## Mg4SSe2Te (space group C2)
HSE06 results
calculated bandgap: 3.25 eV

## ZnSiO₃ (zinc metasilicate) (space group #62)
r2SCAN results
onset of the high-absorption region (α ≥ 10/μm): 6.280 eV
reflectance (589 nm): 9.706 %
real part of the complex refractive index at 589 nm: 1.905
imaginary part of the refractive index at 589 nm: 0.000
real part of the complex refractive index at 193 nm: 2.224
experiment: ZnSiO3 (amorphous): refractive index = 1.65 (at 589 nm)

## CF₄ (tetrafluoromethane) (space group #36), at p = 1 GPa
r²SCAN+D3(BJ) results
remark: doubtful
orientationally averaged effective hole mass (harmonic average): 6.371 m_0

## CdPb₃Se₄ (space group #121)
optB88-vdW results
volume: 38.2 Å^3/atom

## BaIrRhO6 (space group P-31m)
r2SCAN results
volume: 15.0 Å^3/atom

## Ni2Cu (space group P-3m1), +1.5% biaxial strain in the (0001) plane
PET-OMat-S (machine-learned potential) results
volume: 11.3 Å^3/atom

## bcc chromium metal
PBEsol results
remark: doubtful: two programs disagree under PBEsol
imaginary part of the refractive index at 589 nm: 4.197
imaginary part of the refractive index at 193 nm: 1.731

## VNi (space group Pmma)
PBEsol results
electronic density of states near the Fermi level (within about 0.4 eV): 0.982 states/eV per atom
Voigt–Reuss–Hill shear modulus: 94.12 GPa
VRH Young's modulus: 248.2 GPa
relative energy E_rel vs. the CsCl-type polymorph: -230.4 meV per atom
Poisson's ratio (Voigt–Reuss–Hill average): 0.318
polycrystalline longitudinal sound velocity: 6.662 km s⁻¹

## MgLaCo₂Sb₂ (space group #164)
WC results
electronic density of states near the Fermi level (within about 0.2 eV): 0.660 states/eV per atom

## Ru₁₃Sn₃ (space group #221)
r2SCAN results
remark: doubtful
volume: 15.4 Å^3/atom

## CaSn₂Te₃ (space group #164), biaxially strained by +2% in the (0001) plane
r2SCAN results
orientationally averaged effective hole mass (harmonic average): 0.142 m_0
strain-induced change in total energy: 5.115 meV per atom
average in-plane stress (tensile positive): 1.238 GPa

## TiPt₃Ag₂ (space group #65)
HSE06 results
electronic density of states near the Fermi level (within about 0.2 eV): 0.300 states/eV per atom
Voigt–Reuss–Hill shear modulus: 60.54 GPa
VRH Young's modulus: 161.9 GPa
Poisson's ratio (Voigt–Reuss–Hill average): 0.337
polycrystalline longitudinal sound velocity: 4.068 km s⁻¹
S-wave velocity of the polycrystalline material: 2.017 km s⁻¹